DFT results

Q: What does r2SCAN+rVV10 with HSE06 band edges give for an arsenic-on-indium antisite defect (As_In) in tetragonal ordered InAs0.5P0.5 (space group I-42d, no. 122) (optimal growth conditions for forming the defect)?
A: The defect formation energy with EF halfway between the VBM and CBM is 1.29 eV.

Task: estimate the r2SCAN with HSE06 band edges result for S vacancy in Ag2ZnSnS4 (space group I-4) (in the growth that favours it most) (remark: further charges may be stable).
Answer: defect formation energy with EF halfway between the VBM and CBM 1.35 eV

Task: estimate the r2SCAN+rVV10 result for SrZnAsI (space group R-3m).
Answer: atomic volume 29.5 Å³/atom

Q: What does hybrid DFT (HSE06) give for the (001) face of tetragonal ordered MgTe0.2Se0.8 (space group I-4m2, no. 119) (half a layer of Mg termination above Te, from the bulk band edges)?
A: The EA is 2.61 eV.

Task: estimate the hybrid DFT (HSE06) result for Si on Zr's site next to a vacancy of Zr in monoclinic ZrO2 (space group P21/c) (remark: the host may rearrange around Si_Zr–v_Zr(0); shallow levels aren't counted).
Answer: highest charge state in which the defect is stable 0 e

Task: estimate the hybrid DFT (HSE06) result for the tungsten-nitrogen pair (W_In–N_O) in monoclinic indium gallium zinc oxide (space group P2/m, no. 10) (atomically ordered alloy) (remark: N_O–W_In(+7) has rearranged away from the named sites; N_O–W_In(+7) may not be converged; shallow levels aren't counted).
Answer: highest charge state in which the defect is stable 7 e

Q: What does r2SCAN+rVV10 with HSE06 band edges give for lead incorporated on the thallium sublattice (Pb_Tl) in beta-thallium(I) tellurite (Wyckoff position 4e (0.0, 0.23, 0.39), at the chemical potential limit most favorable to the defect)?
A: The defect formation energy with EF halfway between the VBM and CBM is 0.19 eV.

Q: What does r2SCAN+rVV10 give for the (011) face of orthorhombic K2PtTe2 (space group Immm, no. 71) (K termination above Te)?
A: The Δz of surface K (positive away from the slab center) is -0.16 Å.

Task: estimate the hybrid DFT (HSE06) result for O vacancy in MgMoTeO6 (space group P21212) (site 4c at 0.15 0.28 0.57).
Answer: (2+/+) charge transition level above the VBM 2.59 eV, (2+/+) charge transition level below the CBM 1.60 eV, (+/2-) charge transition level above the VBM 3.54 eV and (+/2-) charge transition level below the CBM 0.65 eV

Task: estimate the DFT (r2SCAN) result for Cu on Ga's site next to O on As's site in zinc-blende GaAs (space group F-43m).
Answer: binding energy of the complex (positive means attraction) for (Cu_Ga-O_As)^0 from Cu_Ga^- + O_As^+ 0.89 eV and binding energy of the complex (positive means attraction) for (Cu_Ga-O_As)^- from Cu_Ga^2- + O_As^+ 1.17 eV

Task: estimate the hybrid DFT (HSE06) result for C on O's site next to F on O's site in α-quartz SiO2 (space group P3221) (remark: C_O–F_O(0) has rearranged away from the named sites).
Answer: binding energy of the complex (positive means attraction) for Fermi level in the middle of the gap 3.01 eV

Q: What does r2SCAN+rVV10 give for a neutral vacancy on the titanium sublattice (V_Ti) in hexagonal barium titanium selenide (titanium chemical potential at its upper limit) (remark: Another defect let the crystal relax to a form that is 11 meV per atom lower, so the crystal is unstable at 0 K, and these numbers are for the undistorted form)?
A: The defect formation energy is 5.84 eV.

Q: What does DFT (r2SCAN) give for the (101) face of scheelite-type lithium scandium tetrafluoride (F termination above Li)?
A: The surface formation energy is 0.65 J m-2.

Task: estimate the DFT (r2SCAN) result for the (102) face of juangodoyite Na2Cu(CO3)2 (NaO termination above O, from the bulk band edges).
Answer: ionization energy 6.02 eV

Q: What does r2SCAN+rVV10 give for the (010) face of monoclinic InAl2As3 (space group Cc, no. 9) (InAlAs2 termination above As)?
A: The surface formation energy is 0.85 J m-2.

Q: What does r2SCAN with HSE06 band edges give for manganese incorporated on the aluminum sublattice (Mn_Al) in orthorhombic Al2SiO5 (space group Pnnm, no. 58) (crystallographic site 4e, x/a = 0, y/b = 0, z/c = 0.24)?
A: The emission FWHM at 300 K for hole capture in charge state -1 is 0.84 eV.

Task: estimate the hybrid DFT (HSE06) result for the hydrogen-vacancy pair (H_i–V_Ge) in rutile germanium oxide (space group P42/mnm, no. 136) (remark: v_Ge–H_i can rearrange into a lower defect; v_Ge(-4) may not be converged; v_Ge can rearrange into a lower defect).
Answer: binding energy of the complex (positive means attraction) for Fermi level at the conduction band minimum 3.46 eV

Q: What does hybrid DFT (HSE06) give for a gallium substitutional (Ga_Ge) in germanium (remark: shallow levels aren't counted)?
A: The only stable charge state is -1 e.

Experiment gives Ca6Al7O16 (I-43d) a work function of 2.4 eV (crystalline C12A7 electride).
Task: estimate the DFT (r2SCAN) result for the (110) face of mayenite electride (C12A7:e-) (half a layer of O termination above O).
Answer: electron work function 3.63 eV

Q: What does hybrid DFT (HSE06) give for an antimony-on-bismuth antisite defect (Sb_Bi) in monoclinic Ba2BiSbO6?
A: The (2+/0) charge transition level above the VBM is 1.52 eV and the (2+/0) charge transition level below the CBM is 1.29 eV.

Q: What does DFT (r2SCAN) give for monoclinic CoTi2S4 (space group C2/m, no. 12)?
A: The nearest-neighbour bond length d(Co–S) is 2.36 Å and the nearest-neighbour bond length d(Ti–S) is 2.42 Å.

Task: estimate the hybrid DFT (HSE06) result for tin incorporated on the gallium sublattice (Sn_Ga) in orthorhombic gallium sesquisulfide (space group Imm2, no. 44) (remark: further charges may be stable).
Answer: (+/-) charge transition level above the VBM 1.52 eV and (+/-) charge transition level below the CBM 1.07 eV

Task: estimate the DFT (r2SCAN) result for the (001) face of orthorhombic TiNi2Cu (space group Pmmn, no. 59) (2 Ni termination above Cu).
Answer: Δz of surface Ni (positive away from the slab center) -0.09 Å

Q: What does DFT (r2SCAN) give for the (010) face of orthorhombic Cu2ZnSiTe2Se2 (space group Fmm2, no. 42) (half a layer of Cu2Te2 termination above ZnSiSe2)?
A: The computed Eg(surface) is 0.35 eV.

Task: estimate the r2SCAN with HSE06 band edges result for C on P's site in SrCaZnP2 (space group Cmc21) (site 4a at 0 0.17 0.73, in the growth that favours it most) (remark: further charges may be stable).
Answer: defect formation energy at the valence band maximum (q = 0) 2.83 eV and defect formation energy at the valence band maximum (q = -1) 2.99 eV

Task: estimate the DFT (r2SCAN) result for the (010) face of orthorhombic lead zirconium oxide (space group Amm2, no. 38) (O termination above PbZrO).
Answer: surface formation energy 1.08 J m-2

Task: estimate the r2SCAN+rVV10 result for the (100) face of monoclinic SrRhPdBi2 (space group P21/m, no. 11) (Bi termination above SrPdBi).
Answer: surface formation energy 0.81 J m-2

Task: estimate the r2SCAN with HSE06 band edges result for a zirconium-on-magnesium antisite defect (Zr_Mg) in cubic Mg6ZrO8 (space group Fm-3m, no. 225) (remark: The perfect crystal gains by a distortion that a defect or a carrier set off in another calculation, so it is probably unstable at 0 K, and these numbers are for the undistorted form).
Answer: no. of unpaired e⁻ (charge +2) 0.00, no. of unpaired e⁻ (charge +1) 1, no. of unpaired e⁻ (charge -1) 1 and no. of unpaired e⁻ (charge -2) 0.00

Q: What does r2SCAN+rVV10 give for a random alloy of Cu0.9Ag0.1InTe2 (space group I-42d)?
A: The atomic volume is 30.2 Å³/atom.

Task: estimate the r2SCAN+rVV10 on a learned potential's paths result for Bi migration by the vacancy mechanism in Bi2SeS2 (space group Immm) (charge: 3, path: the easiest).
Answer: migration barrier 0.75 eV

Task: estimate the r2SCAN+rVV10 with HSE06 band edges result for hexagonal ordered W0.5Mo0.5Se2 (space group P-6m2, no. 187) (remark: only lower bounds).
Answer: p-type limit of EF − EV -1.35 eV and n-type pinning energy below the conduction band minimum -0.98 eV

Task: estimate the DD-RSH-CAM result for a vacancy on the tellurium sublattice (V_Te) in tetragonal MgCdZn2Te4 (space group I-42m, no. 121).
Answer: (2+/0) charge transition level above the VBM 1.16 eV, (2+/0) charge transition level below the CBM 1.58 eV, (0/2-) charge transition level above the VBM 2.22 eV and (0/2-) charge transition level below the CBM 0.51 eV